Within DFT-PBEsol, Ru₈Ge₂BP (I4mm) (remark: doubtful: the cell and its end members may not have kept one structure) is found to have a mixing enthalpy with respect to P4mm Ru₄GeP and P4mm Ru₄GeB of 6.677 meV atom⁻¹.